{"formula": "Sc6Au2CO", "sg": "No. 225", "xc": "r2SCAN meta-GGA", "d(log moment)/d(log volume)": 2.96, "bulk modulus −V(∂P/∂V) [GPa]": 116}
{"formula": "Cs2CoCrSe4", "sg": "No. 70", "xc": "r2SCAN+rVV10", "maximum sphere-projected spin moment [μ_B]": 2.28}
{"formula": "CaZnAl", "sg": "No. 44", "xc": "r2SCAN meta-GGA", "remark": "metallic, and in good metals electrons carry most of the heat", "K/G": 1.33, "longitudinal speed of sound [km s⁻¹]": 5.58, "shear wave velocity [km s⁻¹]": 3.42, "average sound velocity [km s⁻¹]": 3.78, "Debye temperature (Θ_D) [K]": 404, "theoretical minimum κ_L [W/m·K]": 0.89}
{"formula": "Ca6Cu2N", "sg": "No. 14", "xc": "r2SCAN meta-GGA", "shortest Ca–N bond length [Å]": 2.40, "shortest Ca–Cu bond length [Å]": 2.94}
{"formula": "Pd8Ga", "sg": "No. 139", "xc": "r2SCAN meta-GGA", "ω_p [eV]": 5.33, "root-mean-square Fermi velocity [×10⁵ m/s]": 4.57, "bulk resistivity × electron mean free path [×10⁻¹⁶ Ω m²]": 8.59, "lowest free-carrier plasma energy [eV]": 5.15, "maximum Drude plasma frequency [eV]": 5.67, "product of resistivity and electron mean free path along the most favourable axis [×10⁻¹⁶ Ω m²]": 7.23}
{"formula": "HfAu", "sg": "No. 129", "xc": "r2SCAN meta-GGA", "average Bader charge of Hf [e]": 1.12, "average Bader charge of Au [e]": -1.06}
{"formula": "NaBH4", "sg": "No. 137", "xc": "r2SCAN meta-GGA", "principal EFG component V_zz at the Na site [×10²¹ V/m²]": -0.41, "asymmetry parameter of the electric field gradient at Na": 0.00, "Na quadrupolar coupling magnitude [MHz]": 1.02, "highest Na NQR frequency [MHz]": 0.512, "principal EFG component V_zz at the B site [×10²¹ V/m²]": 0.006, "asymmetry parameter of the electric field gradient at B": 0.00}
{"formula": "Hf4AgIn5", "sg": "P4/mmm", "xc": "r2SCAN meta-GGA", "principal EFG component V_zz at the Ag site [×10²¹ V/m²]": 0.86, "asymmetry parameter of the electric field gradient at Ag": 0.00}
{"formula": "MgCN2", "sg": "No. 122", "xc": "HSE06 hybrid DFT", "calculated energy band gap [eV]": 5.46}
{"formula": "Ca2ZrSi4O12", "sg": "No. 11", "xc": "r2SCAN meta-GGA", "bulk modulus B_0 [GPa]": 92}
{"formula": "CrSn2V3(PO4)6", "sg": "No. 1", "xc": "r2SCAN+U shifted to the HSE06 gap", "long-wavelength index of refraction": 2.02, "high-frequency relative permittivity": 4.07, "refractive index at 589 nm": 1.98, "long-wavelength birefringence": 0.196, "refractive-index anisotropy at 589 nm": 0.319, "E_onset (direct absorption, α = 1/μm) [eV]": 1.49}
{"formula": "SmPdSi", "sg": "Pnma", "xc": "r2SCAN meta-GGA", "C11 [GPa]": 151, "C12 [GPa]": 64.1, "C13 [GPa]": 75.6, "C22 [GPa]": 201, "C23 [GPa]": 96.2, "C33 [GPa]": 161}
{"formula": "MnFe2(PO4)3", "sg": "Pm", "xc": "r2SCAN+U", "cell volume per atom [Å³ per atom]": 11.4}
{"formula": "W7Mo", "sg": "No. 166", "xc": "r2SCAN meta-GGA", "ω_p [eV]": 6.99, "root-mean-square Fermi velocity [×10⁵ m/s]": 8.80, "bulk resistivity × electron mean free path [×10⁻¹⁶ Ω m²]": 9.81, "lowest free-carrier plasma energy [eV]": 6.99, "maximum Drude plasma frequency [eV]": 6.99, "product of resistivity and electron mean free path along the most favourable axis [×10⁻¹⁶ Ω m²]": 9.80}
{"formula": "AcRh(BO3)2", "sg": "No. 148", "xc": "r2SCAN meta-GGA", "hole eff. mass (ab plane) [m₀]": 2.8, "c-axis hole effective mass [m₀]": 2.9}
{"formula": "CaLaIrGe2", "sg": "No. 12", "xc": "r2SCAN meta-GGA", "La 5d orbital occupancy per atom": 2.0, "centre of gravity of the occupied La 5d states with respect to the Fermi energy [eV]": -2.55, "La 4f orbital occupancy per atom": 0.2, "centre of gravity of the occupied La 4f states with respect to the Fermi energy [eV]": -1.53, "Ir 5d orbital occupancy per atom": 8.2, "centre of gravity of the occupied Ir 5d states with respect to the Fermi energy [eV]": -2.46}